Simulation summary

Al1 Sc2 Zn1 (Fm-3m)
functional: DFT-r2SCAN
remark: metallic, and in good metals electrons carry most of the heat
electronic thermal conductivity from the Wiedemann–Franz law at 300 K: 35 W/mK
ratio of bulk to shear moduli (K/G): 1.58
longitudinal sound velocity: 6.16 km/s
transverse acoustic velocity: 3.61 km/s
v$_m$: 4.00 km/s
characteristic Debye temperature Θ: 447 K
minimum lattice thermal conductivity: 1.0 W/mK

Mg1 Rh1 Zn1 (Imma)
functional: DFT-r2SCAN
remark: metallic, and in good metals electrons carry most of the heat
electronic thermal conductivity from the Wiedemann–Franz law at 300 K: 75 W/mK
ratio of bulk to shear moduli (K/G): 2.13
longitudinal sound velocity: 5.38 km/s
transverse acoustic velocity: 2.89 km/s
v$_m$: 3.23 km/s
characteristic Debye temperature Θ: 385 K
minimum lattice thermal conductivity: 0.99 W/mK

C1 N1 Ti1 Zr1 (R3m)
functional: DFT-r2SCAN
remark: metallic, and in good metals electrons carry most of the heat
electronic thermal conductivity from the Wiedemann–Franz law at 300 K: 47 W/mK
ratio of bulk to shear moduli (K/G): 1.40
longitudinal sound velocity: 9.05 km/s
transverse acoustic velocity: 5.47 km/s
v$_m$: 6.05 km/s
characteristic Debye temperature Θ: 804 K
minimum lattice thermal conductivity: 2.2 W/mK

Nb2 Si2 V1 (P4/mbm)
functional: DFT-r2SCAN
remark: metallic, and in good metals electrons carry most of the heat
electronic thermal conductivity from the Wiedemann–Franz law at 300 K: 15 W/mK
ratio of bulk to shear moduli (K/G): 1.48
longitudinal sound velocity: 7.55 km/s
transverse acoustic velocity: 4.50 km/s
v$_m$: 4.98 km/s
characteristic Debye temperature Θ: 601 K
minimum lattice thermal conductivity: 1.5 W/mK